DFT results

Crystal & Symmetry & Case & Theory & Fraction of bulk bonds broken in the ideal cut (bond cutoff 2.78 Å) [%] & Fraction of atoms with CN < CN_bulk in the ideal bulk-truncated structure [%] \\
\hline
Ni2Si & Pnma & free-standing 0.81 nm diameter [010] nanowire, 18 atoms per repeat, as Ni12Si6 & r2SCAN & 31 & 83 \\